r2SCAN meta-GGA run on low-density non-crystalline InGaZnO4 (mass density 4.75 g/cm³), Zn atom (bonded to 4 O; 3.91 Å from the defect) at interstitial H (charge -1; as H on metal; nearest metals Ga at 1.5 Å, Ga at 3.6 Å, Ga at 3.6 Å and Zn at 3.9 Å) (remark: not checked against measurements; a learned potential made the glass; usually not the lowest form at this charge; without the cell's charged background, about 0.2 eV higher per unit of positive charge; with the core hole its sign may differ) finished: ΔEB(Zn 1s, initial state) with respect to the pristine-film Zn average = -0.50 eV, initial-state zinc 1s core-electron binding energy minus that of the same atom without the defect = -0.04 eV
r2SCAN+rVV10 run on a free-standing (112) film of 8 cation layers cut from tetragonal (P42/nmc) HfO2, indexed on a 3.6 × 3.6 × 5.2 Å cell, with 3 NH3 taken up on each face per 36 Å² cell (remark: not checked against measurements; the film left that phase as it relaxed, and what it became depends on the search) finished: slab energy in excess of the bulk crystal and free NH3 at 0 K, divided by the total area of both surfaces = 0.066 J m-2, energy with respect to the bulk monoclinic (P21/c) phase and isolated NH3 at 0 K = 146.4 meV per cation, ΔE per adsorbed NH3 with respect to the clean film (negative when adsorption is favored) = -1.530 eV
RPBE//r2SCAN+rVV10 run on clean Si(001)-(2×1) with rebonded SB steps, reaction SiH3Cl(g) → SiH2Cl* + H* (dissociative adsorption) at two neighbouring rebonded atoms at a step's foot (bare Si and bare Si), 4.73 nm² supercell (remark: not checked against measurements; a structure isn't fully relaxed; its electronic state is in doubt; the steps were kept buckled, though a level form with spins is lower in some methods) finished: reaction energy from separated reactants to product = -1.70 eV
PBE0-D3(BJ)//ωB97X-D3(BJ) run on dissociation of PF4 into PF3 and F in the gas phase (remark: not checked against measurements) finished: D_0 = 2.47 eV
RPBE//rev-vdW-DF2 run on breakdown of CH2C(O)CHC(CH2)O already adsorbed on ruthenium (10-15) into CH2C(CH)O* and CH2CO* finished: activation barrier relative to the adsorbed reactant = 1.16 eV
TASK run on a Si dangling bond (backed by two N and one O) near the interface of Si2N2O on Si(001), 3.4 Å into the amorphous Si2N2O from interface 2 (remark: one site in one model; shallow levels aren't counted) finished: defect charge stable across the Si bandgap = 1 e
binary-encounter-Bethe (BEB) theory on Hartree-Fock orbitals with an ωB97M-V threshold run on gaseous dioxane, name: 1,4-dioxane (remark: not checked against measurements) finished: total electron ionization cross section at 10 eV = 0.0704 Å², total electron ionization cross section at 12 eV = 0.289 Å², total electron ionization cross section at 15 eV = 1.01 Å², total electron ionization cross section at 20 eV = 3.20 Å², total electron ionization cross section at 30 eV = 7.21 Å², total electron ionization cross section at 50 eV = 11.1 Å²
optB88-vdW//r2SCAN+rVV10 run on amorphous SiO2 with 4.1 OH per nm², reaction O-[C4H12NSi]* + RuCp2 → O-Ru(C5H5)* + [C4H12NSi]C5H5 (RuCp2 = bis(cyclopentadienyl)ruthenium) at a full inhibitor layer of bis(dimethylamino)dimethylsilane (bound by SiMe2(NMe2)2 + H* → SiC4H12N* + C2H7N; 2.1 per nm²), 1.45 nm² cell (remark: not checked against measurements; a higher saddle may lie on the way; from a constrained structure, not a true saddle; one patch of a glass that a learned potential made; the slab has a lower form) finished: TS energy relative to separated reactants = 3.18 eV, transition-state energy relative to the adsorbed state = 4.16 eV